DFT results

formula, space group, system, method, remark, result
AlMo3N6W2, P3m1, -, r²SCAN-L, -, average DOS within approximately ±0.4 eV of the Fermi level 0.585 states/eV per atom
NaHS, R3m, "(11-20) surface, 19.9 Å film", DFT-PBEsol, -, calculated VBM–CBM gap 3.14 eV
NiMoO4, Cmcm, "(110) surface, 14.1 Å film", PBEsol+DMFT, -, long-time d-shell moment in the paramagnet (maximum over sites) 1.854 μB; largest equal-time local magnetic moment of any d shell 1.899 μB
Cd3HgS10Zn6, Pm, -, Stillinger-Weber (force field), -, B0 83 GPa
MnFe3Co, Cmmm, "(010) surface, 9.9 Å film", DFT-PBEsol, -, average nearest-neighbor distance ⟨dNN⟩ 2.384 Å; slab thickness d between the centres of the outermost atoms 7.928 Å; min. internuclear distance 2.344 Å
Mg2TiZr, P4mm, "(110) face, 6.3 Å slab", r²SCAN+D3(BJ), -, work function 3.48 eV
Cu3La2Si, P6_3/mmc, "neutral Cu vacancy defect, 36-atom simulation cell, with respect to the elemental phases", DFT-HSE06, doubtful: it includes the strain energy of another functional's geometry, formation energy 0.76 eV
AgHf, P4/nmm, -, DFT-r2SCAN, -, average DOS within approximately ±0.2 eV of the Fermi level 0.517 states/eV per atom; avg. Fermi velocity vF 4.831 10⁵ m/s
Al3AuGe2Y3, P-62m, "(10-10) face, 18.1 Å slab", DFT-HSE06, -, average DOS within approximately ±0.2 eV of the Fermi level 0.358 states/eV per atom
HfSTe, P3m1, "two-dimensional structure, number of layers: 3", DFT (LDA), -, average DOS within approximately ±0.2 eV of the Fermi level 0.215 states/eV per atom
scandium orthoaluminate (ScAlO3), -, "(010)-oriented film, thickness: approx. 8 Å, indexing: ordered cell, substitution: Y for outermost Sc", SOGGA, -, calculated VBM–CBM gap 3.27 eV
Bi4Se2S, R-3m, "neutral Bi-on-Se antisite, 28-atom cell", r²SCAN+D3(BJ), -, average nearest-neighbor outward relaxation at the defect site -0.009 Å; maximum host-atom displacement Δr_max 0.226 Å
CrIr, P4/mmm, -, DFT-PBEsol, -, average DOS within approximately ±0.2 eV of the Fermi level 0.926 states/eV per atom; avg. Fermi velocity vF 4.266 10⁵ m/s
iron distannide (FeSn2), Fmmm, "Be incorporated on the Sn sublattice (site 1 of 2), site fraction 1/24", SevenNet-0 (machine-learned potential), -, substitution energy E_sub 0.05 eV
CaCu2Ge6Pd4Sr3, Cm, -, rev-vdW-DF2, -, average DOS within approximately ±0.4 eV of the Fermi level 0.535 states/eV per atom
Al6Ni5Pt, Pmmm, "neutral Ni vacancy defect (site 1 of 3), 24-atom simulation cell, with respect to the elemental phases", r²SCAN+rVV10, -, formation energy 1.12 eV
MoPd12, Im-3, "neutral Mo self-interstitial, 26-site supercell", HISS, -, average DOS within approximately ±0.4 eV of the Fermi level 0.539 states/eV per atom
Nb9Ta2, C2/m, "(001) face, 6.2 Å slab", HSEsol, doubtful: it includes the strain energy of another functional's geometry, surface formation energy 2.88 J m⁻²
Ca2Ag3In2, C2/m, "(100) surface, 5.1 Å film", DFT (LDA), -, work function 3.13 eV
CrN4NbTi2, P2/m, -, DFT-r2SCAN, -, mean atomic volume 9.7 Å^3/atom
HOSeY, P2_1/m, "(110) face, 12.5 Å slab", DFT (LDA), -, CBM depth below vacuum 2.28 eV
As4Ga4InSb, Imm2, "(100) face, 8.3 Å slab", DFT-r2SCAN, -, calculated VBM–CBM gap 1.00 eV
BiMg2O6V, Cmcm, "Se incorporated on the O sublattice (4-fold site), site fraction 1/24", vdW-DF-cx, -, calculated widest band gap in the vicinity of the Fermi level 2.542 eV; calculated electronic gap between occupied and empty levels 2.542 eV
Co2Fe4Ti7, C2/m, -, DFT-PBEsol, -, average DOS within approximately ±0.4 eV of the Fermi level 1.222 states/eV per atom; spin polarisation near the Fermi level -12.73 %; largest local spin magnetic moment μ_spin 1.077 μB; formation energy referenced to the R-3m phases of Ti7Co6 and Ti7Fe6 15.24 meV/atom